hydrogen interstitial (H_i) in a-Al-Sn-Zn-O with Al:Sn:Zn = 1:2:4, charge +1, as a hydroxyl whose O is bonded to Zn at 1.95 Å, Zn at 2.00 Å, with the next O 2.14 Å from H | DFT-r2SCAN (remark: a learned potential made the glass; this method's wavenumbers just missed their lab check) | harmonic O-H stretch wavenumber: 3673 cm-1 | O-H bond length: 0.969 Å | Bader charge of H: 0.59 e
Mg_4 on hydroxylated m-HfO₂(-111) (2.3 terminal and 2.3 bridging OH groups per nm²), unreacted with the surface | rev-vdW-DF2 (remark: the same calculation in r2SCAN+rVV10 missed its lab check; may include a change of the surface itself) | energy of the heaped or upright form less the flat-lying form: 0.23 eV
Si₀.₅Ge₀.₅(100)-(2×1):H surface (initially one H per dimer atom) with HCl added at a coverage of 2.4 nm⁻², recoil ejection of GeH2 from the surface, kick along the outward normal to the group GeH2 as a whole, which has 2 Ge-Si bonds to the surface and whose Ge lies 3.18 Å below the highest atom, 1.22 nm² cell at 0 K, one trajectory after a recoil of 6.415 eV | r2SCAN molecular dynamics | gain in potential energy (at 13.99 fs): 0.87 eV | gain in potential energy (at 27.19 fs): 2.11 eV | gain in potential energy (at 44.79 fs): 3.56 eV | gain in potential energy (at 71.19 fs): 5.01 eV | gain in potential energy (at 118.8 fs): 5.47 eV | gain in potential energy (at 176.91 fs): 4.92 eV
(100) surface of HfF₄ with one extra HfF₄ unit, reaction HfI2* + F* + HI(g) → HfI3* + HF(g) at the added Hf atom (originally bonded to 6 F), 1.52 nm² cell | r2SCAN+rVV10 (remark: not checked against measurements) | reaction energy of the ligand's uptake: 0.47 eV
the reaction HCHO* → HCO* + H* on Ir(111) precovered with 2.9 CH2CHCH2 per nm², 1.03 nm² cell | harmonic transition-state theory on r2SCAN+rVV10//rev-vdW-DF2 (remark: the same calculation in rev-vdW-DF2 missed its lab check on clean surfaces' barriers; the saddle is mainly another motion than the bond's breaking) | log10 of the forward rate constant in s⁻¹ (200 °C): 12.0 | log10 of the forward rate constant in s⁻¹ (300 °C): 12.1 | log10 of the forward rate constant in s⁻¹ (400 °C): 12.1 | log10 of the backward rate constant in s⁻¹ (300 °C, per site at unit coverages): 4.7
alpha-Al2O3 [R-3c], Ga on Al's site next to Y on Al's site, charge -1, spin 1/2, about C1 symmetry, nucleus: O with 2 Al at 1.70 to 1.78 Å and 1 Y at 2.03 Å, 2.39 Å from the atom with the most spin | DFT-HSE06 (remark: this charge is never the stable one) | net p spin on the atom (in its PAW sphere): 0.060 electrons
bare Cu(111) substrate, ordered monolayer of the carboxylic acid C8H8O2 (R-COOH → RCOO* + ½ H2, R = benzyl), 5.21 molecules per nm², 2 per cell | BEEF-vdW on rev-vdW-DF2 geometries (remark: this kind of calculation missed its lab check; such changes were mostly too negative) | change in work function on coating: -0.64 eV
cubic Sc2O3 [Ia-3], F on O's site next to N on O's site, charge 0, atom: F with 4 Sc at 2.15 to 2.33 Å and 4 O at 2.71 to 2.76 Å, part of the defect | DFT-r2SCAN | Bader charge of F (ground state): -0.84 e
the aqueous cleavage of the Ge-H bond of GeH(SiH3)2-H (a cluster model of SiGe) by HF2⁻ with NH4⁺, 3 further explicit waters, etchant at 1 mol/L, its parts already together, direct path with no adduct | ωB97M-V/SMD//B3LYP-D4 (remark: this method missed its lab check) | electronic energy of the reactant complex relative to the separated reactants: -24.7 kJ/mol | electronic energy of the transition state relative to the separated reactants (Ge-F forms, Ge-H breaks and H transfer): 84.9 kJ/mol | electronic energy of the product complex relative to the separated reactants: -14.5 kJ/mol
gas-phase DEA channel ZrF₄(OH₂) + e⁻ → ZrF₄⁻ + H₂O | CCSD(T)//ωB97X-D3(BJ) (remark: not checked against measurements) | thermochemical threshold energy at 0 K: 0.16 eV
A-type lanthanum(III) oxide, Zn_La, charge -2, spin 1/2, about Cs symmetry | DFT-HSE06 (remark: this charge is never the stable one) | net spin on all the La atoms: 0.15 electrons | net spin on all the O atoms: 0.37 electrons | net spin on all the Zn atoms: 0.48 electrons
diamond cubic elemental silicon, (In_Si + Crᵢ) complex, charge +1, spin 2, about Cs symmetry, nucleus: Si with 4 Si at 2.33 to 2.41 Å and 1 Cr at 2.56 Å, 2.56 Å from the atom with the most spin | DD-PBE0 on HSE06 geometries | net spin on the atom (in its Voronoi cell): 0.065 electrons
(10-10) surface of GaN with one NH₂ group bonded to each outermost gallium and one hydrogen atom to each outermost nitrogen, band of the Ga-N stretch of NH2 bonded to Ga (one mode per cell) at the reacting site after the step N-H* + SiMe3(NMe2) → N-SiMe3* + HNMe2, 1.0 nm² cell | DFT-PBEsol (remark: another conformer than in r2SCAN+rVV10; the product may have lower forms) | harmonic wavenumber: 582 cm-1
low quartz (silicon dioxide), (S_O + V_O) complex, charge +1, spin 1/2, about C1 symmetry, nucleus: Si with 4 O at 1.58 to 1.81 Å, part of the defect, 4.5 Å from the atom with the most spin | DD-PBE0 on HSE06 geometries (remark: this charge is never the stable one; the isotropic part lacks core polarization) | isotropic ²⁹Si hyperfine coupling a: 0.08 MHz | axial ²⁹Si hyperfine coupling b (A∥ = a + 2b): -0.22 MHz
N3 Nb4 [I4/mmm], chlorine trapped by the nitrogen vacancy, the lowest of the inequivalent N sites, Cl next to 6 Nb and 8 N, including the vacancy's formation, Cl taken from HCl with release of H2, removed N referred to the pure element | DFT-r2SCAN (remark: not checked against measurements) | solution energy (without zero-point energy): 5.11 eV | solution energy (with zero-point energy): 5.12 eV
amorphous In-Ga-Zn oxide (In:Ga:Zn = 2:1:3), In atom (bonded to 5 O; 3.55 Å from the defect) at interstitial H (charge -1; as H on metal; nearest metals In at 1.9 Å, In at 2.5 Å, In at 2.5 Å, Zn at 2.5 Å and Ga at 2.7 Å) | LAK on r2SCAN geometries (remark: such values missed their lab check, which had only other elements; a learned potential made the glass; usually not the lowest form at this charge) | quadrupole coupling C_Q of ¹¹⁵In: 275 MHz
a-InGaZnO (In:Ga:Zn = 3:1:1), O atom (bonded to 3 In at 2.06 to 2.21 Å), defect-free, quenched sample 8 | r2SCAN with semicore states (remark: such values missed their lab check; a learned potential made the glass) | quadrupole coupling C_Q of ¹⁷O: 3.37 MHz
tetragonal germanium oxide, Co_Ge, net spin 0 μB at charge -1 and 1 μB at charge -2, in a metastable form at charge -2 | DFT-r2SCAN (remark: a lower electronic state was found; a real capture probably passes through an excited state; one charge would lose its carrier to a band; from an extrapolated curve; such barriers missed their lab check, and real ones can be far lower) | Marcus capture barrier (electron capture at charge -1): 0.80 eV | Marcus capture barrier (hole capture at charge -2): 1.49 eV
the reaction Ru(acac)3* → Ru(CH3C(O)CHC(CH2)O)(acac)2* + H* on Ru(0001) precovered with 15.7 Si per nm², 1.59 nm² cell, acac: acetylacetonate | rev-vdW-DF2 (remark: this method missed its lab check on clean surfaces' barriers; the search may have missed a lower arrangement of the layer) | activation barrier from the adsorbed reactant: 0.76 eV | reverse activation barrier from the separately adsorbed products: 3.14 eV | energy of the transition state relative to the gas-phase reactant: -0.42 eV
InP (space group F-43m) doped with 3.1×10²⁰ cm⁻³ C occupying 1.56% of the In sublattice, periodic array of neutral dopants, at the undoped r2SCAN+rVV10 lattice, site symmetry 3m, no spin-orbit coupling | LAK on r2SCAN geometries (remark: not checked against measurements; another form is close in energy, and other methods may prefer it) | theoretical mean energy of the majority-spin C p level in the gap (above the valence band edge): 0.37 eV | theoretical bottom of the majority-spin C p level in the gap (above the valence band edge): 0.33 eV | theoretical top of the majority-spin C p level in the gap (above the valence band edge): 0.38 eV | filling of the majority-spin C p level in the gap: 100 % | share on C of the majority-spin C p level in the gap: 28 %
AlH₂(acac) adsorbate on Pt(111), acac: acetylacetonate | optB88-vdW//rev-vdW-DF2 (remark: the same calculation in rev-vdW-DF2 missed its lab check) | adsorption energy (negative if bound): -0.35 eV | formation energy (against Al(s), CH4(g), H2O(g) and H2(g)): 3.54 eV
gaseous RhF2(NH2), name: amidodifluororhodium | binary-encounter-Bethe (BEB) theory on G0W0 levels//ωB97X-D3(BJ) (remark: not checked against measurements; a ground state's spin is unsure) | peak total electron-impact ionization cross section: 10.9 Å² | electron energy at the peak of the ionization cross section: 95 eV
bixbyite Y₂O₃(111) fluorinated with 3.1 bridging F per nm², recoil ejection of O from the surface, kick along the outward normal to the O atom, which has 4 O-Y bonds to the surface and lies 1.78 Å below the highest atom, 1.94 nm² cell at 0 K | DFT-r2SCAN | mean length of its O-Y bonds to the surface (before the kick): 2.30 Å | Bader charge of the kicked O (before the kick): -1.47 e | mean Bader charge of the Y bonded to it (before the kick): 2.21 e
TaF₅ adsorbed on the Si-terminated TaSi₂(10-12) surface pre-covered by 15.7 F nm⁻², 1.53 nm² cell | rev-vdW-DF2 (remark: the surface itself rearranges; the layer rearranges into a lower form than its reference; an adsorbed state may be short-lived; it may split as it lands; the layer has a lower arrangement that the search missed; the search may have missed a lower arrangement of the layer; may include a further rebuilding of the surface) | net Bader charge on the adsorbate: -0.42 e | work function change on adsorption: 0.01 eV | highest harmonic wavenumber of the adsorbate: 704 cm-1